r²SCAN run on wurtzite HgSe finished: density = 7.807 g/cm³, mean distance to the nearest neighbour = 2.681 Å, lattice constant a = 4.378 Å, lattice constant c = 7.164 Å, mean distance from the Hg site to its 4 nearest neighbours = 2.683 Å; vs experiment: HgSe (tiemannite, F-43m): density = 8.266 g/cm³
PET-OMat-S (machine-learned potential) run on Ti3Se2O4 [C2], -1.5% biaxial strain in the (001) plane finished: volume = 25 Å³/atom